{"formula": "Al(C₂H₅)Cl₂ on Al-terminated Ni₂Al₃(10-11)", "xc": "rev-vdW-DF2", "remark": "this method missed its lab check on binding energies", "free energy of adsorption with harmonic vibrational contributions at 200 °C and 10 Pa [eV]": -1.05, "free energy of adsorption with harmonic vibrational contributions at 300 °C and 10 Pa [eV]": -0.78, "free energy of adsorption with harmonic vibrational contributions at 400 °C and 10 Pa [eV]": -0.51}
{"formula": "SiF₂* on Si-terminated ZrSi₂(021) (c < a < b)", "xc": "rev-vdW-DF2", "remark": "this method missed its lab check on binding energies", "free energy of adsorption with harmonic vibrational contributions at 200 °C and 10 Pa [eV]": -0.80, "free energy of adsorption with harmonic vibrational contributions at 300 °C and 10 Pa [eV]": -0.55, "free energy of adsorption with harmonic vibrational contributions at 400 °C and 10 Pa [eV]": -0.29}